According to r2SCAN, Re substituting for Ca in titanite-type CaGe2O5 (C2/c) (25% Re) has a net spin magnetisation per cell of 3.074 Bohr magnetons.
At the PET-OMat-S (machine-learned potential) level, a neutral Nb-site vacancy in YNbN<sub>2</sub> (Pnma, No. 62) (vs. pure elements, 32 atoms/cell) shows a ΔE<sub>f</sub> of 3.37 eV.
At the HSE06 level, a (001)-oriented surface of WAl (P4/nmm, No. 129) (d<sub>slab</sub> = 11.6 Å) (remark: doubtful: it includes the strain energy of another functional's geometry) shows a surface energy γ of 1.25 J m-2.
According to HISS, SiSe (Cmc2<sub>1</sub>, No. 36) has an electron effective mass of 0.37 mₑ.
At the r2SCAN level, neutral interstitial Al in La<sub>2</sub>ScAlO<sub>6</sub> (R3, No. 146) (periodic cell with 30 atoms) (remark: doubtful) shows a net spin magnetisation per cell of 0.281 Bohr magnetons and a largest atomic spin magnetic moment of 0.071 Bohr magnetons.
According to r²SCAN+D3(BJ), RbLiWO4 (I-4) has a calculated minimum direct band gap of 5.637 eV.
At the r2SCAN level, Mg2Ga3AlO8 (R3m) shows a unit cell dimension a of 5.844 Å and a cell parameter along the c axis of 14.27 Å.
At the HSE06 level, a (001)-oriented surface of BaIrAs<sub>2</sub> (Cmcm, No. 63) (d<sub>slab</sub> = 9.0 Å) shows a density of states N(E) averaged over approximately E<sub>F</sub> ± 0.2 eV of 0.443 states/eV per atom.
At the r2SCAN level, a neutral O vacancy (next to 2 Si) in SnGeSi2O8 (P2/m) (48-atom cell) shows a maximum atomic displacement in the host lattice of 0.855 Å.
According to r2SCAN, a (010)-oriented surface of Ta<sub>3</sub>WMo (C2/m, No. 12) (d<sub>slab</sub> = 9.1 Å) has a surface energy γ of 2.86 J m-2.
At the r²SCAN+rVV10 level, a (001)-oriented surface of MoNi<sub>2</sub> (I4/mmm, No. 139) (d<sub>slab</sub> = 16.1 Å) shows a vacuum work function of 4.25 eV.
At the HSE06 level, a (10-10)-oriented surface of Fe<sub>6</sub>Co<sub>5</sub>Ni (P-3m1, No. 164) (d<sub>slab</sub> = 6.9 Å) shows a magnetic moment of 2.42 μB per atom.
According to r2SCAN, a (010)-oriented surface of ordered NaCl<sub>0.8</sub>Br<sub>0.2</sub> (C2/m, No. 12) (d<sub>slab</sub> = 8.0 Å) has an ionization energy of 6.44 eV.
At the PBEsol level, Si substituting for O (4-fold site) in post-perovskite MgGeO3 (Cmcm) (1 in 30) shows a calculated energy separation between the highest filled and lowest empty states of 0.873 eV.
At the r2SCAN level, a neutral Pd-on-Au antisite defect in Ba<sub>2</sub>Pd<sub>6</sub>AuB (R-3m, No. 166) (vs. pure elements, 40 atoms/cell) (remark: doubtful) shows a ΔE<sub>f</sub> of 0.67 eV.
At the r2SCAN level, TiRu<sub>2</sub>FeC (C2/m, No. 12) shows a unit cell dimension a of 5.653 Å, a b-axis lattice constant of 5.652 Å, a cell parameter along the c axis of 3.759 Å, a density of 8.789 g/cm³, an average nearest-neighbour interatomic distance of 2.100 Å and an average bond length from Ti to its 12 closest atoms of 2.771 Å.
At the r²SCAN+rVV10 level, a substitutional Cu impurity at the Fe site in ZrFe<sub>3</sub>B<sub>2</sub> (P6/mmm, No. 191) (1 in every 18 substituted) shows a density of states N(E) averaged over approximately E<sub>F</sub> ± 0.4 eV of 0.616 states/eV per atom, a spin polarization near E<sub>F</sub> of -37.40 %, a net spin magnetisation per cell of 19.12 Bohr magnetons and a largest atomic spin magnetic moment of 1.674 Bohr magnetons.
At the SevenNet-l3i5 (machine-learned potential) level, a (100)-oriented surface of MgCo<sub>2</sub>B<sub>2</sub> (I4/mmm, No. 139) (d<sub>slab</sub> = 5.1 Å) shows a surface energy γ of 2.34 J m-2.
At the r2SCAN level, BaIn4Bi2 (P42/mnm) shows an average volume per atom of 32.7 Å^3/atom.
According to r²SCAN+D3(BJ)-ATM, a (101)-oriented surface of CsRu<sub>2</sub>As<sub>2</sub> (I4/mmm, No. 139) (d<sub>slab</sub> = 11.6 Å) has a surface energy γ of 1.24 J m-2.
According to PBEsol, YTlSeTe (P-6m2) (remark: without LO-TO splitting) has a highest-frequency Γ mode without LO–TO splitting of 207 cm⁻¹.
According to r2SCAN, a (110)-oriented surface of Au<sub>5</sub>Cu<sub>4</sub>Ge (P4/mmm, No. 123) (d<sub>slab</sub> = 4.4 Å) has a surface energy γ of 1.01 J m-2.
According to PBEsol, NbMoW<sub>6</sub> (Pmmm, No. 47) has an average volume per atom of 15.8 Å^3/atom.
At the r2SCAN level, Zr<sub>2</sub>In (C2/m, No. 12) shows a calculated E<sub>g</sub> of 0.00 eV.